DFT results

r²SCAN + spin-orbit coupling run on Li₃DySb₂ [P3̄m1] (remark: The undoped crystal's own electrons and holes change the coefficient by 10 μV/K or more up to 10¹⁹ per cm³ at 300 K, up to 10²⁰ at 600 K and up to 10²⁰ at 900 K, and the second set's often at heavier doping and lower temperature too. Those values, of which some even have their sign reversed, hang on the overlap, and on giving electrons and holes the same relaxation time. r2SCAN can close a real gap. In the DFT code and without spin-orbit coupling, HSE06 gives these bands a gap of 0.12 eV) finished: undoped a-axis Seebeck coefficient at 300 K = -103 μV/K, undoped a-axis Seebeck coefficient at 600 K = -111 μV/K, undoped a-axis Seebeck coefficient at 900 K = -102 μV/K, undoped thermopower at 300 K with ∇T along c = 33 μV/K, undoped thermopower at 600 K with ∇T along c = 54 μV/K, undoped thermopower at 900 K with ∇T along c = 66 μV/K
r²SCAN and r²SCAN+rVV10 run on Tl₂HgSiSe₄ [I4̄2m] (remark: signs depend on the cell's orientation) finished: r41^ion = -4.28 pm/V, r63^ion = -2.40 pm/V
r²SCAN + spin-orbit coupling run on AlSiP₃ [Pnma] (remark: The undoped crystal's own electrons and holes change the coefficient by 10 μV/K or more up to 10¹⁸ per cm³ at 600 K and up to 10¹⁹ at 900 K, and the second set's often at heavier doping and lower temperature too. Those values hang on the gap, and on giving electrons and holes the same relaxation time. r2SCAN usually makes a gap too narrow. HSE06 gives these bands a gap of 0.87 eV) finished: σ/τ (undoped, 300 K) = 0.00011 ×10¹⁸ per Ω m s, σ/τ (undoped, 600 K) = 0.044 ×10¹⁸ per Ω m s, σ/τ (undoped, 900 K) = 0.41 ×10¹⁸ per Ω m s
HSE06 + spin-orbit coupling run on α-MoSi2 [I4/mmm], holes finished: Seebeck coefficient (1e+18 cm⁻³ doping, 600 K) = 4 μV/K, Seebeck coefficient (1e+19 cm⁻³ doping, 600 K) = 4 μV/K, Seebeck coefficient (1e+20 cm⁻³ doping, 600 K) = 4 μV/K, Seebeck coefficient (1e+21 cm⁻³ doping, 600 K) = 7 μV/K
DFT (r2SCAN) run on La₂Rh₂In [P4/mbm] finished: bulk resistivity at room temperature = 130.0 μΩ cm
DFT (r2SCAN) run on LiCa₃OsO₆ [R3̄c] finished: √⟨u_c²⟩ of Li at 298 K = 0.106 Å, rms displacement of Li perpendicular to c at 298 K = 0.162 Å, √⟨u_c²⟩ of Ca at 298 K = 0.076 Å, rms displacement of Ca perpendicular to c at 298 K = 0.079 Å, √⟨u_c²⟩ of Os at 298 K = 0.055 Å, rms displacement of Os perpendicular to c at 298 K = 0.058 Å
DFT (r2SCAN) run on ZnPtTeO6 [P-31c] finished: electron Fröhlich parameter αe = 1.25, electron polaron stabilization energy = 60 meV, electron-polaron mass m_pol = 0.50 mₑ, mean longitudinal optical phonon energy = 47 meV
DFT (r2SCAN) run on Mg₂InPN₄ [Pmn2₁] (remark: signs depend on the cell's orientation) finished: electro-optic tensor element r33 = -0.72 pm/V, electro-optic tensor element r23 = 0.54 pm/V, electro-optic tensor element r42 = 0.27 pm/V, electro-optic tensor element r51 = -0.21 pm/V, electro-optic tensor element r13 = 0.12 pm/V
DFT (r2SCAN) run on Co₂MnS₄ [Fd3̄m], evaluated at temperature T = 300 K finished: lattice thermal conductivity = 24 W/m·K, lattice thermal conductivity κ_pure of isotopically pure material = 24 W/m·K, polycrystalline lattice thermal conductivity (100 nm grain size) = 11 W/m·K, lattice contribution to the thermal diffusivity = 11 mm²/s, isochoric heat capacity Cv = 2.24 MJ/(m³ K), anharmonic linewidth/frequency (heat-capacity-weighted, %) = 0.44
r²SCAN + spin-orbit coupling run on Li₂Sn(OH)₆·2H₂O [P2₁/c], valence-band holes (remark: The holes are so heavy that they may hop rather than move in bands, which the calculation assumes) finished: Seebeck coefficient (1e+18 cm⁻³ doping, 900 K) = 896 μV/K, Seebeck coefficient (1e+19 cm⁻³ doping, 900 K) = 698 μV/K, Seebeck coefficient (1e+20 cm⁻³ doping, 900 K) = 499 μV/K, Seebeck coefficient (1e+21 cm⁻³ doping, 900 K) = 302 μV/K
HSE06 + spin-orbit coupling run on Sr₄Bi₂O [P2₁/m] finished: 300 K thermoelectric power (TEP) without doping = -143 μV/K, 600 K thermoelectric power (TEP) without doping = -111 μV/K, 900 K thermoelectric power (TEP) without doping = -99 μV/K
DFT (r2SCAN) run on scheelite-type holmium vanadate finished: rms atomic displacement of holmium per Cartesian direction at 0 K = 0.030 Å, rms atomic displacement of vanadium per Cartesian direction at 0 K = 0.036 Å, rms atomic displacement of oxygen per Cartesian direction at 0 K = 0.056 Å
DFT (r2SCAN) run on CuAl2-type Ta₂Ni finished: bulk resistivity at room temperature = 40.0 μΩ cm
r²SCAN + spin-orbit coupling run on PrTeCl [P4/nmm], valence-band holes (remark: The undoped crystal's own electrons and holes change the coefficient by 10 μV/K or more up to 10¹⁸ per cm³ at 600 K and up to 10¹⁹ at 900 K, and the second set's often at heavier doping and lower temperature too. Those values hang on the gap, and on giving electrons and holes the same relaxation time. r2SCAN usually makes a gap too narrow. In the DFT code and without spin-orbit coupling, HSE06 gives these bands a gap of 1.01 eV) finished: Seebeck coefficient (1e+18 cm⁻³ doping, 300 K) = 401 μV/K, Seebeck coefficient (1e+19 cm⁻³ doping, 300 K) = 214 μV/K, Seebeck coefficient (1e+20 cm⁻³ doping, 300 K) = 88 μV/K, Seebeck coefficient (1e+21 cm⁻³ doping, 300 K) = 22 μV/K
r²SCAN+rVV10 run on BaSr₂S₃ [P3̄m1], evaluated at temperature T = 300 K finished: upper cut-off frequency enclosing 50% of the integrated spectral thermal conductivity κ(ω) = 51 cm-1, upper cut-off frequency enclosing 90% of the integrated spectral thermal conductivity κ(ω) = 122 cm-1
HSE06 + spin-orbit coupling run on NbRuP [Pnma], valence-band holes finished: Seebeck coefficient (1e+18 cm⁻³ doping, 900 K) = -4 μV/K, Seebeck coefficient (1e+19 cm⁻³ doping, 900 K) = -4 μV/K, Seebeck coefficient (1e+20 cm⁻³ doping, 900 K) = -4 μV/K, Seebeck coefficient (1e+21 cm⁻³ doping, 900 K) = 4 μV/K
DFT (r2SCAN) run on Cu₂MgO₄ [R3m], evaluated at temperature T = 300 K finished: median mean free path of heat-carrying phonons = 76 nm, median speed of heat-carrying phonons = 3.7 km s⁻¹, thermal-conductivity-weighted median phonon lifetime = 19 ps
r²SCAN+U run on Rb₃MnO₃ [P2₁/c] (remark: without LO-TO splitting) finished: maximum zone-center phonon frequency (no LO-TO splitting) = 626 cm-1
DFT (PBEsol) run on Ba(O₂)₃ [C2/c] (remark: has imaginary modes) finished: electronic dielectric constant = 6.37, real part of the refractive index = 2.52, birefringence = 0.729, electronic zero-frequency reflectivity R(0) = 0.187, electronic dipole polarizability = 19.0 Å³ per formula unit, maximum polar LO phonon wavenumber = 1253 cm-1
r²SCAN+rVV10 and r²SCAN run on Ba₂SnTe₂S₂ [P2₁/m] finished: strongest IR peak position = 326 cm-1, integrated intensity of the strongest infrared absorption band = 254 km/mol, combined IR intensity of all vibrational modes = 1501 km/mol, maximum polar LO phonon wavenumber = 359 cm-1
DFT (r2SCAN) run on PtGaTaO₆ [P4₂nm] (remark: signs depend on the cell's orientation) finished: piezoelectric constant e15 = 0.04 C/m2, piezoelectric constant e31 = -0.02 C/m2, piezoelectric constant e33 = -0.49 C/m2
r²SCAN+rVV10 run on CdInSbS [R3m] finished: mean Cd on-site force constant = 64 N/m, mean In on-site force constant = 140 N/m, mean Sb on-site force constant = 152 N/m, mean S on-site force constant = 96 N/m
HSE06 + spin-orbit coupling run on In2AsP [P-4m2], holes finished: Seebeck coefficient (1e+18 cm⁻³ doping, 600 K) = 570 μV/K, Seebeck coefficient (1e+19 cm⁻³ doping, 600 K) = 374 μV/K, Seebeck coefficient (1e+20 cm⁻³ doping, 600 K) = 196 μV/K, Seebeck coefficient (1e+21 cm⁻³ doping, 600 K) = 79 μV/K
DFT (r2SCAN) run on titanium(III) nitride, evaluated at temperature T = 600 K finished: median mean free path of heat-carrying phonons = 100 nm, median speed of heat-carrying phonons = 4.8 km s⁻¹, thermal-conductivity-weighted median phonon lifetime = 20 ps